DFT results

With LAK on r2SCAN geometries, we obtain for a Zn atom (bonded to 4 O at 1.93 to 2.03 Å) in amorphous In-Ga-Zn oxide (In:Ga:Zn = 1:1:4) (defect-free, quenched sample 4) (remark: such values missed their lab check; a learned potential made the glass) a QCC C_Q for Zn-67 of -13.4 MHz.

Calculations on H3PO4-mediated Si–N bond scission by water at the Si(NH2)2-NH unit of the Si(NH2)2NH(SiH2NH)2 ring (silicon nitride cluster model, aqueous phase) (3 additional explicit water molecules, 1 M etchant, associative mechanism) with ωB97M-V/SMD//B3LYP-D4 (remark: this method missed its lab check; another path, with a much lower barrier, may be taken instead; ωB97M-V's Si-N barriers are far below those from measured etch rates) yield a ΔG‡ component at 25 °C from the electronic energy in vacuum of 88.5 kJ/mol, a continuum solvation contribution to the Gibbs energy of activation at 25 °C of -63.0 kJ/mol, a contribution of the zero-point energy change to the free energy of activation at 25 °C of 9.8 kJ/mol, a thermal enthalpy component of the free energy barrier at 25 °C of -5.2 kJ/mol and a ΔG‡ − ΔH‡ at 25 °C (entropic term, −TΔS‡) of 12.4 kJ/mol.

Calculations on the gas-phase reaction MoOBr4 + H2 → Mo(O)HBr3 + HBr with transition-state theory on ωB97M(2)//PBE0-D3(BJ) (remark: not checked against measurements) yield a log10 of the rate per molecule in s⁻¹ at a co-reactant partial pressure of 100 Pa and 200 °C of -9.2, a log10 of the rate per molecule in s⁻¹ at a co-reactant partial pressure of 100 Pa and 300 °C of -6.9 and a log10 of the rate per molecule in s⁻¹ at a co-reactant partial pressure of 100 Pa and 400 °C of -5.3.

Calculations on the metal with the most spin at an O vacancy holding one H (charge 0; with one electron trapped on metals) in InGaZnO4 (amorphous, low density, 5.24 g/cm³) with LAK on r2SCAN geometries (remark: not checked against measurements; a learned potential made the glass; the isotropic part lacks core polarization; such forms are almost never the stable ones; most sites may ionize in a larger cell; some sites aren't minima in HSE06) yield an isotropic ⁶⁹Ga hyperfine coupling (mean over 5 sites where that is Ga) of 1928 MHz, an isotropic ⁶⁹Ga hyperfine coupling (lowest of 5 sites where that is Ga) of 851 MHz, an isotropic ⁶⁹Ga hyperfine coupling (highest of 5 sites where that is Ga) of 4316 MHz and a scatter (1σ) of the isotropic ⁶⁹Ga hyperfine coupling (over 5 sites where that is Ga) of 1400 MHz.

With B2GP-PLYP-D3(BJ)//ωB97X-D3(BJ), we obtain for the gas-phase ion-pair formation e⁻ + WF5(NCO) → WF4(NCO)⁺ + F⁻ + e⁻ (remark: not checked against measurements) a thermochemical threshold at 0 K of 9.81 eV.

Calculations on a Ti_Hf-Va_O pair in monoclinic HfO2 (space group P2_1/c) (charge +1, spin 1/2, on the O site with 3 Hf at a mean 2.08 Å, about C1 symmetry, nucleus: Ti with 6 O at 1.96 to 2.28 Å, part of the defect and with the most spin) with PBEsol on HSE06 geometries (remark: not checked against measurements) yield a ⁴⁷Ti quadrupolar coupling constant of -29.7 MHz.

Calculations on N at the Σ17 (530)[001] symmetric tilt grain boundary in bcc Mo (interstitial, 1.15 solute atoms per nm²) with PBEsol + Landauer transport (remark: the same calculation in r2SCAN missed its lab check on pure metals' clean boundaries; may not be converged) yield a ΔγGB (specific resistance change from the clean GB) of 0.050 fΩ m², an area-normalized resistance of 0.861 fΩ m², an average probability of electron reflection of 51.6 % and a G/A (Landauer) of 0.5988 ×10¹⁵ S/m².

With DFT-HSE06, we obtain for near-interface oxygen vacancy in a-Hf0.5Zr0.5O2/a-SiO2 (d = 0.3 Å from interface 1 into a-Hf0.5Zr0.5O2, first shell 1 Si / 1 Zr) (remark: one site in one model; this method missed its lab check) an isotropic HFCC (29Si) of the atom with the largest spin population, charge state +1 of -705.0 MHz.

With r2SCAN+rVV10, we obtain for adsorbed CO on alpha-cristobalite SiO2(101), 4.9 single SiOH/nm² (non-dissociative adsorption, θ = 0.61 nm⁻²) an adsorbate net charge from Bader analysis of 0.01 e and a ΔE_vac on adsorption of -0.14 eV.

With scalar-relativistic LDA, we obtain for the Li–Mg pair (neutral atoms, isolated) (lowest-energy state found, zero impact parameter, as a function of c.m. collision energy) (remark: not checked against measurements) an apsis of the collision at 1 eV of 2.009 Å, an apsis of the collision at 3 eV of 1.622 Å, an apsis of the collision at 10 eV of 1.138 Å, an apsis of the collision at 30 eV of 0.821 Å, an apsis of the collision at 100 eV of 0.566 Å and an apsis of the collision at 300 eV of 0.3541 Å.

Calculations on the aqueous cleavage of the Si-Cl bond of Si(SiH3)3-Cl (a cluster model of silicon after a halogen's etch) by water (helped by NH4⁺) (direct reaction in 1 M etchant without forming an adduct, 3 extra explicit solvent waters) with ωB97M-V/SMD//B3LYP-D4 (remark: this method missed its lab check) yield a ΔG‡ component at 25 °C from the electronic energy in vacuum of 127.0 kJ/mol, a continuum solvation contribution to the Gibbs energy of activation at 25 °C of -142.7 kJ/mol, a contribution of the zero-point energy change to the free energy of activation at 25 °C of 3.4 kJ/mol, a thermal enthalpy component of the free energy barrier at 25 °C of -3.3 kJ/mol and a ΔG‡ − ΔH‡ at 25 °C (entropic term, −TΔS‡) of 61.7 kJ/mol.

Calculations on an In atom (bonded to 5 O; 2.78 Å from the defect) at interstitial H (charge +1; as a hydroxyl; nearest metals In at 2.5 Å, Ga at 2.6 Å, In at 2.7 Å, In at 2.7 Å and In at 2.8 Å) in amorphous In-Ga-Zn oxide (In:Ga:Zn = 3:1:1) with DFT-r2SCAN (remark: such values missed their lab check, which had only other elements; a learned potential made the glass) yield an indium-115 quadrupolar coupling C_Q of -331 MHz and an asymmetry parameter η of the electric field gradient tensor of 0.42.

With RPBE//rev-vdW-DF2, we obtain for the elementary step SiBr3I* + * → SiBr2I* + Br* on TaSi2(10-12) with Si termination an apparent activation energy relative to the gas-phase reactant of 0.86 eV.

Calculations on the reaction Si-N + HF → Si-F + H-N of one molecule with one Si-N bond in amorphous SiCN:H dielectric whose H atomic fraction is 39% (represented by Si36N22C28H54) (at one 1.77 Å bond picked for a low transition state, with the attacked Si bonded to 1 H and 3 N, and the leaving N to 1 H and 2 Si at angles of 114° and 126° to the bond) with PBE0-D3(BJ) on r2SCAN+rVV10 geometries (remark: barely checked against measurements; the glass is a bond-switching model; probably about 0.2 eV too low, to judge by coupled cluster on molecules; the highest of 2 saddles) yield a transition-state energy relative to the gas-phase molecule and pristine glass of -0.22 eV and an activation barrier ΔE‡ referenced to the molecule's most stable precursor state at the bond of 0.45 eV.

Calculations on wurtzite-type AlN with calcium substituted on 16.7% and silicon on 16.7% of the cation sites ((0001) film, +3% epitaxial strain, one Al32Ca8Si8N48 SQS supercell) with DFT-PBEsol (remark: the same calculation in r2SCAN+rVV10 missed its lab check) yield an ε∞ perpendicular to c of 4.99 and an electronic contribution-only relative permittivity ε∞,33, 3 ∥ c of 5.07.

With PBE0-D3(BJ)//ωB97X-D3(BJ), we obtain for the gas-phase dissociative electron attachment e⁻ + BMeBr2 → BBr2 + CH3⁻ (remark: not checked against measurements) a thermochemical threshold at 0 K of 4.44 eV.

Calculations on the lutetium monovacancy on the mixed lutetium–silicon termination of CrB-type LuSi(001) (bulk-truncated surface) with DFT-PBEsol (remark: the same calculation in r2SCAN missed its lab check on pure metals' adatoms; a lower path may exist; this ideal face wouldn't be stable in equilibrium) yield a migration energy barrier transverse to [100] of 2.92 eV and an E_f + Em, diffusion ⊥ [100], stoichiometric, 300 °C of 3.98 eV.

Calculations on aqueous SiH(SiH3)2-H (before any attack on the bond shown by the dash) with B3LYP-D4/C-PCM yield a Si-H bond distance (bond to the leaving group) of 1.489 Å.

Calculations on CaPd2P2 (space group I4/mmm) (structure optimized with r2SCAN) with DFT-PBEsol yield a Sharvin conductance per unit area through the (001) plane of 0.668 ×10¹⁵ S/m², a Sharvin conductance per unit area through the (100) plane of 0.488 ×10¹⁵ S/m², a Sharvin conductance per unit area through the (110) plane of 0.505 ×10¹⁵ S/m², a Sharvin conductance per unit area through the (101) plane of 0.536 ×10¹⁵ S/m² and a Sharvin conductance per unit area through the (111) plane of 0.518 ×10¹⁵ S/m².

With CCSD(T)//ωB97X-D3(BJ), we obtain for the gas-phase dissociative ionization e⁻ + HfCl3(OH) → HfCl2(OH)⁺ + Cl + 2 e⁻ (remark: not checked against measurements) a thermochemical threshold at 0 K of 12.62 eV.

With DFT-PBEsol, we obtain for Pt3Ga (space group I4/mcm) (structure optimized with r2SCAN) (remark: the lattice has imaginary phonons at 295 K in one or more functionals) a vF (Fermi-surface average) of 4.09 ×10⁵ m/s.

With HSE06 ΔSCF on r2SCAN geometries, we obtain for an In atom (with a share of the trapped electrons; neighbours O at 2.12, 2.13, 2.25, 2.40 and 2.57 Å; nearest metal Zn at 2.68 Å; 3.93 Å from the defect) at interstitial H (charge -1; as a hydroxyl; nearest metals Zn at 2.4 Å, In at 2.4 Å, In at 2.8 Å, Zn at 3.0 Å and In at 3.0 Å) in amorphous In-Zn-O with In:Zn = 1:2 (remark: not checked against measurements; a learned potential made the glass; it may ionize in a larger cell; metals trap two of the electrons, and in HSE06 such forms are almost never as stable as charge +1; without the cell's charged background, about 0.2 eV higher per unit of positive charge) an indium 3d core-level binding energy minus its mean value in the film without defects of -0.26 eV.

Calculations on the AlHF2 adsorbate on Rh(111) with rev-vdW-DF2 (remark: a bond is so stretched that an adsorbate may be little more than its pieces) yield a nearest-neighbour Al_ads–Rh_surf distance of 2.48 Å, a nearest-neighbour H_ads–Rh_surf distance of 1.61 Å and a longest Al–F bond in the adsorbed species of 1.71 Å.

With ωB97M-V//ωB97X-D3(BJ), we obtain for the gas-phase dissociative ionization e⁻ + PH2(iPr) → PH(iPr) + H⁺ + 2 e⁻ (remark: not checked against measurements) a thermochemical threshold at 0 K of 16.91 eV.